ZnInGaO4 (R3m), substitutional Re impurity at the In site (Re(In)), ordered model, charge +1, 3 unpaired electrons | DFT-r2SCAN | Re–O distance to the 3 nearest O neighbors 2.06 Å | spring constant along the Re–O axis for each of the 3 nearest O atoms 7.8 eV/Å² | Re–O distance (4th to 6th nearest O atoms) 2.07 Å | Re–O stretching force constant for the 4th to 6th nearest O atoms 7.2 eV/Å²